DFT results

Crystal & Symmetry & Case & Method & Distance between As and its nearest neighbor Te in the +1 charge state [Å] & off-center distance of the As dopant, charge state +1 [Å] & Distance between As and its nearest neighbor Te in the 0 charge state [Å] & off-center distance of the As dopant, charge state 0 [Å] & Distance between As and its nearest neighbor Te in the -1 charge state [Å] & off-center distance of the As dopant, charge state -1 [Å] \\
\hline
2H-MoTe2 & P63/mmc & As on Mo's site & HSE06 & 2.68 & 1.01 & 2.68 & 0.97 & 2.68 & 0.95 \\